Task: estimate the one-shot HSE06 on r2SCAN+rVV10 orbitals and geometries result for a free-standing (-111) slab of monoclinic (P21/c) Hf0.5Zr0.5O2 with 6 cation layers (Hf and Zr in alternate planes, with 2 H2O taken up on each face, doped with 2 N for O and 1 O vacancy per 44 Å² cell, dopants in the outermost cation layer at the face with the higher vacuum level before doping) (remark: the same calculation in r2SCAN+rVV10 missed its lab check).
Answer: segregation energy relative to the middle of the film (negative if favorable) -1.901 eV per N